Formula & Case & Method & Remark & Bader charge of H [e] \\
\hline
H at an O vacancy site in amorphous Sn Zn oxide with Sn and Zn in the atomic ratio 1:1 & charge 0, with H bonded to Zn at 1.59 Å, Zn at 1.74 Å, and 2.44 Å from the nearest O & r2SCAN meta-GGA & a learned potential made the glass & -0.39 \\